First-principles data

intermetallic ScAl (Pm-3m, cubic), unsupported (111) film with a thickness of 1.85 nm, made, 19 atomic layers, both faces Al-terminated | r²SCAN (remark: this method missed its lab check on elements' work functions) | work function: 4.60 eV
an adlayer of OH on Rh(100), 1.16 nm² cell | rev-vdW-DF2 | work function (0.9 per nm²): 5.27 eV | mean Bader charge per adsorbate (0.9 per nm²): -0.42 e | work function (3.4 per nm²): 5.16 eV | mean Bader charge per adsorbate (3.4 per nm²): -0.42 e | work function (6.9 per nm²): 4.94 eV | mean Bader charge per adsorbate (6.9 per nm²): -0.42 e
intermetallic RuAl (Pm-3m, cubic), unsupported (111) film with a thickness of 1.12 nm, made, 13 atomic layers, both faces Al-terminated, with 6.5 O atoms/nm² adsorbed in an ordered layer on the top face | PBEsol on rescaled r²SCAN geometries (remark: this method missed its lab check on elements' work functions) | work function (mean of the top and bottom faces): 5.13 eV
Cl-covered Au(111) at a coverage of 10.3 Cl atoms/nm², starting from the clean surface, 0.87 nm² cell | RPBE//r²SCAN+rVV10 (remark: a rebuilt layer, which a real surface needn't reach; r2SCAN+rVV10 missed its lab check on level shifts) | work function: 6.89 eV | change in work function from the unmodified surface: 1.90 eV
adlayer of IrCp on Ir(100), 1.86 nm² cell | rev-vdW-DF2 | work function (0.5 per nm²): 5.01 eV | mean Bader charge per adsorbate (0.5 per nm²): 0.31 e | work function (1.1 per nm²): 4.47 eV | mean Bader charge per adsorbate (1.1 per nm²): 0.25 e | work function (1.6 per nm²): 4.18 eV | mean Bader charge per adsorbate (1.6 per nm²): 0.19 e
TaN (Fm-3m), free-standing 0.65 nm diameter [111] nanowire, 24 atoms per repeat, as Ta12N12 | r²SCAN (remark: this method missed its lab check on elements' work functions; partly reconstructed from the ideal cut; magnetic here, unlike the bulk, perhaps spuriously; counted from a Fermi level inside its gap) | work function: 3.42 eV
OsSi (osmium silicide) (Pm-3m, cubic), unsupported (110) film with a thickness of 1.87 nm, made, 9 atomic layers | r²SCAN (remark: this method missed its lab check on elements' work functions) | work function: 5.08 eV
one Zr atom on a free-standing octahedral (1T) TiS2 monolayer missing one S atom from the upper face and a nearest S atom from the lower face, where it lands, in a periodic sheet of 46 atoms | r²SCAN+rVV10 | work function (on the atom's side): 4.92 eV